an N vacancy plus O close to the interface between Si3N4 and a polar face of Al0.25Ga0.75N (1.4 Å into amorphous Si3N4 from interface 2 (N face, (000-1), of Al0.25Ga0.75N)) was studied in r2SCAN meta-GGA (remark: one site in one model; a metastable level in HSE06; the same calculation in HSE06 missed its lab check), where its E(0/-1) − EV, with EV of Al0.25Ga0.75N equals 1.94 eV.